W3MoO12 (I4mm) was studied in evGW0@PBEsol, where its theoretical direct band gap equals 1.387 eV.